- CsPd2Cl8 [No. 10]: r²SCAN+rVV10 field gradient Vzz (Cs) 1.35 ×10²¹ V/m², field gradient's asymmetry (Cs) 0.46, quadrupole coupling size (Cs) 0.112 MHz, highest NQR line (Cs) 0.023 MHz
- TmAlB4 [No. 55]: r2SCAN meta-GGA energy of formation -0.57 eV/atom
- Fe2IrPt [P4/mmm]: r2SCAN meta-GGA states at Fermi level with spin-orbit coupling 0.54 per eV per atom, cohesive energy with spin-orbit coupling 5.46 eV/atom
- MoP2O7 [No. 14]: r²SCAN+U shifted to the HSE06 gap refractive index at 589 nm (at 10° from c) 1.77, refractive index at 589 nm (at 9° from b) 1.89, refractive index at 589 nm (at 20° from a) 1.95